Computed values

We ran DFT-r2SCAN on the (110) surface of Heusler ScPd2Sn (Fm-3m) and found that its surface energy σ is 1.21 J m-2.
When the (100) surface of NbPt3 (Pmmn) is calculated with r2SCAN+rVV10, the surface energy σ is 2.33 J m-2.
We ran DFT-r2SCAN on the (01-3) surface plane of Ta$_{8}$Ti$_{7}$SrC$_{16}$ (P-1) and found that its surface energy σ is 1.33 J m-2.
We ran r2SCAN+rVV10 on a (001)-oriented CoCe₂Sb₄ surface (P4̄m2, tetragonal) and found that its surface energy σ is 1.06 J m-2.